DFT-HSE06 run on Hf2TiS6 [P-3m1] finished: computed band gap = 1.01 eV
DFT-PBEsol run on In5Sn [R32], +2% equibiaxial strain in (0001) finished: lattice constant a = 5.919 Å, lattice constant c = 15.59 Å, density = 7.294 g/cm³, mean distance to the nearest neighbour = 3.258 Å, shortest distance from In to its first shell of neighbours = 3.257 Å, longest distance from In to its first shell of neighbours = 3.422 Å